Computed values

Task: estimate the r²SCAN+rVV10 result for Bi2Pb2Se4S (#164).
Answer: phonon mean-free-path at a normalised accumulated thermal conductivity of 0.5 at 300 K (Peierls–Boltzmann equation, r²SCAN) 22.5 nm, average lattice thermal conductivity κ_L at 300 K without isotope scattering (Boltzmann transport equation, r2SCAN) 1.29 W/m·K, Γ_4ph/Γ_total of heat-carrying phonons at 300 K (r2SCAN, BTE) 9.0 % and phonon thermal conductivity κ_ph in the direction where it is highest, from the Boltzmann equation with r2SCAN at 300 K 1.61 W/m·K

Q: What does r²SCAN+U give for V2YGdO8 (#119)?
A: The cell volume per atom is 13.5 Å³ per atom.

Task: estimate the r²SCAN+rVV10 with independent particles and HSE06's gap, where absorption reaches 1 per μm result for CuKS (#62) (gap: HSE06, wavelength: 589, thickness: 500) (remark: by direct transitions alone, 0.04 eV above the indirect gap).
Answer: E(α = 1 μm⁻¹) 2.98 eV

Q: What does DFT-r2SCAN give for Nb5Ti5Ge6 (#38)?
A: The maximum local moment m_max is 0.33 μ_B, the net magnetization is 0.00 T, the absolute value of the spin polarization at E_F is 0.00 % and the magnetic energy difference ΔE = E_other − E_FM (lowest-energy other order) is -7 meV per magnetic atom.

Q: What does r²SCANh give for LiNaO2 (#194)?
A: The formation energy is -1.39 eV per atom.

Q: What does r²SCAN+U give for V2Cu2CaO8 (#2)?
A: The shear modulus is 34 GPa and the Young modulus is 90 GPa.

Q: What does DFT-r2SCAN give for NiMnSi2 (#4)?
A: The net magnetic moment μ is 0.00 μB per atom.

Q: What does DFT-r2SCAN give for Sc4PSe3 (#65)?
A: The formation energy is -1.85 eV per atom.

Q: What does DFT-r2SCAN give for MnCo3B4 (Pm)?
A: The cell volume per atom is 7.8 Å³ per atom.

Task: estimate the DFT-r2SCAN result for the (100) face of Zn6K2O7 (#58).
Answer: specific surface energy 0.78 J/m^2

Q: What does DFT-r2SCAN give for Pd5Mg2Te (#55)?
A: The net magnetic moment μ is 0.00 μB per atom.

Task: estimate the DFT-r2SCAN result for the (001) face of CaGeSe2 (#6) (remark: may be polar).
Answer: specific surface energy 0.46 J/m^2